First-principles data

r2SCANh gives MgBe₂H₆ (C2/c, #15) a mass loss as H₂ in the first decomposition step of 8.33 %. r2SCAN meta-GGA gives CsMgFeH₇ (C2, #5) a mass loss as H₂ in the first decomposition step of 0.46 %.